DFT results

Within DFT-PBEsol, the (110) V3W3N4 surface (space group No. 99) (6.1-Å-thick slab) is found to have a density of states N(E) averaged over approximately EF ± 0.2 eV of 0.690 states/eV per atom.
A neutral S vacancy (next to 1 Cd and 3 Zn) in CdZn3S3Se (space group Amm2) (32-atom cell, from the pure elements) was studied in PET-MAD-S 1.6 (machine-learned potential), where its E_form equals 3.03 eV.
Within DFT-HSE06, a (001)-oriented surface of avogadrite (KBF4) (space group No. 62) (10.5-Å-thick slab) is found to have an ionization energy of 10.45 eV.
An yttrium substitutional on tantalum in hexagonal TaB2 (dopant: Y, 12.5%) was studied in DFT-r2SCAN, where its length of lattice vector a equals 3.106 Å, its unit-cell edge length c equals 3.369 Å, its average distance from the impurity site to the 12 nearest atoms equals 2.499 Å and its change in average atomic volume equals 2.963 %.
A molybdenum substitutional on tungsten in NbW3CN3 (space group No. 187) (1 of 9 replaced) was studied in DFT-HSE06, where its density of states N(E) averaged over approximately EF ± 0.4 eV equals 0.281 states/eV per atom.
Within HSE12s+SOC, Ta5Ti3Si8 (space group No. 8) is found to have an atomic volume of 14.8 Å³ per atom.
A silicon substitutional on aluminum in Zr5Cu2Al (space group No. 12) (1 of 4 replaced) was studied in r2SCAN+SOC (remark: doubtful: it includes the strain energy of another functional's geometry), where its ΔE_sub equals -0.32 eV.
the (11-20) Sr2LaRh surface (space group No. 160) (4.1-Å-thick slab) was studied in DFT-PBEsol, where its calculated bandgap energy equals 0.00 eV.
Within WC, a neutral lanthanum-on-strontium antisite (site 1 of 2) in Sr2LaInTe4 (space group No. 10) (32 atoms per supercell) (remark: doubtful) is found to have a total spin magnetic moment of the cell of 0.000 μB and a highest spin magnetic moment among all atomic sites of 0.000 μB.
Within DFT-PBEsol, the (010) CoNi2Se4 surface (space group No. 12) (9.0-Å-thick slab) is found to have a work function φ of 4.97 eV.
ZrNbFe2P2 (space group No. 31) was studied in MACE-MPA-0 (machine-learned potential), where its bulk modulus B equals 244 GPa.
Within DFT-r2SCAN, BaSr2LaRuZnO8 (space group Amm2) is found to have a calculated bandgap energy of 1.29 eV.
the (100) Ta8V surface (space group No. 139) (9.7-Å-thick slab) was studied in DFT-HSE06, where its calculated bandgap energy equals 0.00 eV.
zinc-blende CdSe (space group No. 216) was studied in DFT-PBEsol, where its calculated widest DOS gap near the Fermi level EF equals 0.471 eV and its calculated occupied-unoccupied gap equals 0.471 eV. As measured, it has a band gap of 1.7 eV (zincblende, 300 K).
A calcium substitutional on gallium in Ga2S2Te (space group No. 109) (dopant: Ca, 6.25%) was studied in DFT-HSE06, where its total spin magnetic moment of the cell equals 1 μB and its highest spin magnetic moment among all atomic sites equals 0.561 μB.
Within r2SCAN+rVV10, the (100) surface of VNi (space group P4/nmm) (8.8 Å film) is found to have a density of states N(E) averaged over approximately EF ± 0.2 eV of 1.210 states/eV per atom.
Within BEEF-vdW, B substituting for Al in β-Al2TiO5 (space group Cmcm) (1 in 12) (remark: doubtful: it includes the strain energy of another functional's geometry) is found to have a ΔE_sub of 2.88 eV.
Within GW (G0W0 from PBEsol), Rb4AuI2Cl (space group P2/m) is found to have a calculated widest DOS gap near the Fermi level EF of 5.385 eV and a calculated occupied-unoccupied gap of 5.385 eV.
A 2D sheet of ordered AgBr0.5Cl1.5 (space group No. 6) (3L) was studied in r2SCAN+D3(BJ), where its cleavage energy equals 0.29 J m⁻².
Within DFT-PBEsol, the (010) surface of Ba2TiS3Se (space group Immm) (7.3 Å film) is found to have an ionization energy of 4.33 eV.
Within DFT-PBEsol, the (0001) surface of Ti2Pt3Zn2 (space group R-3m) (19.9 Å film) is found to have a density of states N(E) averaged over approximately EF ± 0.2 eV of 0.493 states/eV per atom.
Within DFT-r2SCAN, Sc3CuAl2 (space group No. 123) is found to have an atomic volume of 18.6 Å³ per atom.
the (110) Hf3Zn2 surface (space group No. 123) (9.1-Å-thick slab) was studied in DFT-HSE06, where its work function φ equals 4.28 eV.
Within mBEEF, a manganese substitutional on vanadium in L12 VPd3 (1 of 8 replaced) is found to have a density of states N(E) averaged over approximately EF ± 0.4 eV of 0.876 states/eV per atom, a DOS spin polarization near EF of 42.61 %, a total spin magnetic moment of the cell of 15.12 μB and a highest spin magnetic moment among all atomic sites of 4.279 μB.
A phosphorus substitutional on arsenic in BaInAs (space group No. 62) (dopant: P, 12.5%) was studied in DFT-PBEsol, where its density of states N(E) averaged over approximately EF ± 0.4 eV equals 0.205 states/eV per atom.
Within HSE06+D3(BJ), a tin substitutional on selenium (site 2 of 2) in γ-InSe (1 of 14 replaced) is found to have a calculated widest DOS gap near the Fermi level EF of 0.525 eV, a calculated occupied-unoccupied gap of 0.525 eV, a total spin magnetic moment of the cell of 0.000 μB and a highest spin magnetic moment among all atomic sites of 0.000 μB. Measurements on undoped InSe (γ, R3m) find a band gap of 1.25 eV (single crystal, 298 K, PL peak energy, exfoliated multilayer flake about 20 nm thick, photoluminescence).
A neutral Cl-on-Au antisite in AuOCl (space group R-3) (36-atom cell, from the pure elements) was studied in r2SCAN+rVV10 (remark: doubtful: it includes the strain energy of another functional's geometry), where its E_form equals 2.29 eV.
Within r2SCAN+D3(BJ)-ATM, the (001) Rh4InSe8 surface (space group No. 216) (15.8-Å-thick slab) is found to have a density of states N(E) averaged over approximately EF ± 0.2 eV of 0.477 states/eV per atom.
Within DFT-HSE06, MnCu2Zn6 (space group C2/m) (remark: not the ground state; doubtful: it includes the strain energy of another functional's geometry) is found to have a ΔHf of -0.02 eV atom⁻¹.
Within DFT-PBEsol, an oxygen substitutional on nitrogen in Ga7N3As4 (space group No. 146) (1 of 6 replaced) is found to have a ΔE_sub of -1.33 eV.
Within HSE12, Fe substituting for Al in γ-TiAl (space group P4/mmm) (25% Fe) (remark: doubtful: the cells may be in different spin or electronic states, so their differences needn't come from the stated change) is found to have a density of states N(E) averaged over approximately EF ± 0.4 eV of 0.329 states/eV per atom.
Within DFT-PBEsol, Ca2Pt2GaSn3 (space group No. 8) (remark: without LO-TO splitting) is found to have a highest-frequency Γ mode without LO–TO splitting of 203 cm-1.